Au4SnBi (space group R3), In_Bi defect, 1 out of 4 by DFT (PBEsol) (remark: doubtful: it includes the strain energy of another functional's geometry) => ΔE_sub -0.07 eV
Al, Cd_Al defect, 1 out of 27 by AM05 (remark: doubtful) => ΔE_sub 0.49 eV
Na4AgCl5 (space group Immm), S_Cl defect (site 2 of 3), 1 out of 15 by DFT (PBE) => ΔE_sub 2.33 eV
BaSrTi2O6 (space group Cm), Ca_Ba defect, 1 out of 4 by PET-OMat-S+D3(BJ) (machine-learned potential) => ΔE_sub 0.06 eV
TaWN2 (space group Pmm2), O_N defect (next to 6 Ta), 1 out of 12 by DFT (r2SCAN) => ΔE_sub -0.03 eV
cotunnite-type CaH2 (space group Pnma), Sc substituting for Ca, 1 in 8 by optB86b-vdW (remark: doubtful: it includes the strain energy of another functional's geometry) => ΔE_sub 1.09 eV
WMoSe3Te (space group P3m1), In_W defect, 1 out of 4 by DFT (PBE) (remark: doubtful: it includes the strain energy of another functional's geometry) => ΔE_sub 3.27 eV
WC-type TaC, Se_C defect, 1 out of 18 by MACE-MPA-0 (machine-learned potential) => ΔE_sub 0.94 eV
MgCdTi2O6 (space group R3), Ta_Ti defect (site 1 of 2), 1 out of 8 by PET-OMat-S (machine-learned potential) => ΔE_sub 0.34 eV
TiVSi4 (space group P21/m), Cr_V defect, 1 out of 4 by DFT (PBEsol) => ΔE_sub 0.84 eV
Pd2Si (space group P31m), Ge_Si defect (site 2 of 2), 1 out of 9 by PET-OMAD-S (machine-learned potential) => ΔE_sub 0.75 eV
LaTe3, Sb substituting for Te (4-fold site) in a sheet, 1 in 24 by DFT-LDA (remark: doubtful: it includes the strain energy of another functional's geometry) => ΔE_sub 0.17 eV
Ti3NbAl2C2 (space group P3m1), N_C defect (next to 3 Nb and 3 Ti), 1 out of 8 by r²SCAN+SOC (remark: doubtful: it includes the strain energy of another functional's geometry) => ΔE_sub -1.60 eV
rock-salt NaF (space group Fm-3m), Zn substituting for Na, 1 in 16 by DFT (PBEsol) (remark: doubtful) => ΔE_sub 3.87 eV
melonite (NiTe2), Pb_Ni defect, 1 out of 9 by LAK (remark: doubtful: it includes the strain energy of another functional's geometry) => ΔE_sub 1.60 eV
A15 Zr3Sn, Sb_Sn defect, 1 out of 8 by MACE-MPA-0 (machine-learned potential) => ΔE_sub -0.30 eV
GaFeO3 (space group R32), In_Ga defect, 1 out of 8 by DFT (PBE) (remark: not the ground state) => ΔE_sub 0.93 eV
SnGeS3Se (space group P1), Cl_S defect (site 1 of 3), 1 out of 18 by DFT (r2SCAN) => ΔE_sub 0.16 eV
HfNbCN (space group P3m1), S_N defect, 1 out of 9 by DFT-LDA (remark: doubtful: it includes the strain energy of another functional's geometry) => ΔE_sub 2.67 eV
SnSiGe2 (space group P3m1), In substituting for Sn (site 3 of 3), 1 in 9 by DFT (PBEsol) => ΔE_sub 0.28 eV
Au5Sb (space group R32), As_Sb defect, 1 out of 4 by PBE+D3(BJ) (remark: doubtful: it includes the strain energy of another functional's geometry) => ΔE_sub 0.25 eV
AgInSSe (space group R3m), Bi_S defect, 1 out of 7 by DFT (PBEsol) => ΔE_sub 1.62 eV
SrAg4SbBi (space group R3m), Hg_Ag defect (next to 9 Ag, 1 Bi, 3 Sb and 1 Sr), 1 out of 16 by DFT (PBEsol) => ΔE_sub 0.47 eV
cubic perovskite CsCdF3 (space group Pm-3m), In substituting for Cd, 1 in 7 by DFT (PBEsol) => ΔE_sub 0.17 eV